Computed values

With r²SCAN, we obtain for W at the C position in 4H-SiC (space group P6_3mc) (on the 2b site with 4 Si neighbours at a mean 1.88 Å) a distance from the W atom to its nearest neighbour, C (charge +3) of 2.17 Å, a displacement of the W atom from the lattice site (charge +3) of 1.59 Å, a distance from the W atom to its nearest neighbour, C (charge +2) of 2.22 Å, a displacement of the W atom from the lattice site (charge +2) of 1.53 Å, a distance from the W atom to its nearest neighbour, Si (charge +1) of 2.23 Å and a displacement of the W atom from the lattice site (charge +1) of 1.12 Å.